A Zn atom (bonded to 4 O at 1.89 to 2.07 Å) in amorphous InGaZnO₄ generated with a cooling rate of 270 K/ps (defect-free, quenched sample 2) was studied in LAK on r²SCAN geometries (remark: such values missed their lab check; a learned potential made the glass), where its C_Q(⁶⁷Zn) equals 29.2 MHz.
A Zn atom (bonded to 5 O; to 4 O without the defect; 3.95 Å from the defect) at an O vacancy holding two H (charge 0; as two H on metals; the missing O was bonded to 1 In, 2 Ga and 1 Zn; nearest metals Zn at 1.9 Å, Ga at 2.0 Å, In at 2.2 Å, Ga at 3.0 Å and Ga at 3.2 Å) in amorphous oxide with a metal composition of In:Ga:Zn = 1:2:1 was studied in r2SCAN (remark: such values missed their lab check; a learned potential made the glass; includes a lasting rearrangement of the glass), where its C_Q(⁶⁷Zn) equals -19.7 MHz and its asymmetry ηQ of the quadrupole coupling tensor equals 0.73.